Calculations on grain boundary diffusion of Zn along the Σ5 (310)[001] symmetric tilt grain boundary in fcc Rh with DFT (PBEsol) (remark: the same calculation in r2SCAN missed its lab check; may depend on the cell's width) yield a migration barrier of the Zn interstitial or interstitialcy (along [1-30]) of 0.89 eV.
Calculations on perovskite SrTiO3:Pb (1 Pb_Sr per 8 f.u.) (stress-free, space group R3, pseudocubic axes a ≤ b ≤ c) with r2SCAN+rVV10 (remark: this method missed its lab check; the cell is polar, so this may be a frozen ferroelectric's response; omits the quantum motion that keeps real SrTiO3 non-polar) yield a soft-mode frequency along a of 51 cm-1, a soft-mode frequency along b of 51 cm-1, a soft-mode frequency along c of 51 cm-1, a soft-mode share of the ionic permittivity along a of 0.34, a soft-mode share of the ionic permittivity along b of 0.34 and a soft-mode share of the ionic permittivity along c of 0.34.